DFT (r2SCAN) gives orthorhombic ScCu5Ga7 [Imm2, #44] an interband ε2 (0.5 eV) of 92, an interband ε2 (0.75 eV) of 45, an interband ε2 (1 eV) of 36, an interband ε2 (1.25 eV) of 35, an interband ε2 (1.5 eV) of 39 and an interband ε2 (2 eV) of 36.